Simulation summary

* ScBa2BiO6 in P4/mmm, +4.5% biaxial strain in the (001) plane: DFT-LDA theoretical VBM–CBM gap 0.00 eV
* BaHgF2Cl2 in R-3m: PET-MAD-S 1.6+D3(BJ) (machine-learned potential) formation energy per atom -2.19 eV atom⁻¹
* O₄SnTi in F-43m: rigid-ion Morse (force field) V/N 26.0 A^3/atom
* MgO₂Zn in Cm, -1.5% (001) biaxial strain: GGA-PBEsol longest O bond length in the first coordination shell 1.988 Å, strain perpendicular to the (001) plane 1.610 %